Calculated properties

Mg3WN4 (Pmn2_1, #31), Co_Mg, Wyckoff position 4b at (0.25, 0.33, 0.5), most favourable chemical potential limit for the defect by r²SCAN with HSE06 band edges → formation energy with Fermi level in mid gap 1.68 eV
Ca6RuO8 (Fm-3m, #225), (210) surface, O termination above Ca2RuO2, from the bulk band edges by r²SCAN → electron affinity 2.59 eV
Ga3AlP4 (P-43m, #215), Si_Al, growth conditions most conducive to defect formation by r²SCAN with HSE06 band edges → formation energy with Fermi level in mid gap 0.12 eV
MgZnS2 (P-4m2), Li on Mg's site, in the growth that favours it most by r²SCAN with HSE06 band edges → formation energy with Fermi level at valence band top (charge +1) 1.03 eV, formation energy with Fermi level at valence band top (charge 0) 1.08 eV, formation energy with Fermi level at valence band top (charge -1) 1.97 eV
Ba7Zr(BO3)6 (R-3, #148), K_Ba, at (0.04, 0.47, 0.31), Wyckoff 18f by r²SCAN with HSE06 band edges (remark: further charges may be stable) → transition level above valence band (0/-1) 1.43 eV, transition level below conduction band (0/-1) 4.32 eV
LaY2Ni4Zn2 (C2/m, #12), (001) surface, Y termination above Ni by r²SCAN → work function 2.75 eV
C2H4CuN8O2 (P-1, #2), (10-1) surface, H termination above N, from the bulk band edges by HSE06 → electron affinity 3.89 eV
Sc2CF2 (P-3m1, #164), F_C, growth conditions most conducive to defect formation by r²SCAN+rVV10 with HSE06 band edges (remark: further charges may be stable) → formation energy with Fermi level at valence band top (charge +3) -3.55 eV, formation energy with Fermi level at valence band top (charge +2) -2.08 eV, formation energy with Fermi level at valence band top (charge +1) -0.38 eV
CaAgPO4 (Cmcm, #63), (112) surface, O termination above O, from the bulk band edges by r²SCAN → ionization energy 5.73 eV
CdO (Fm-3m), interstitial H by r²SCAN with HSE06 band edges → transition level above valence band (+1/0) 0.89 eV, transition level below conduction band (+1/0) 0.01 eV
BaSrTi2O6 (I4mm, #107), V_O, Wyckoff position 4b at (0, 0.5, 0.01), most favourable chemical potential limit for the defect by r²SCAN with HSE06 band edges (remark: further charges may be stable; By its imaginary polar vibration the perfect crystal would distort at 0 K, and these numbers are for the undistorted form) → formation energy with Fermi level at valence band top (charge +2) -6.22 eV, formation energy with Fermi level at valence band top (charge +1) -2.89 eV, formation energy with Fermi level at valence band top (charge 0) 0.45 eV
Cu2MgSiS4 (Pmn21), (110) surface, ending in MgS over CuS, from the bulk band edges by r²SCAN → ionization energy 5.04 eV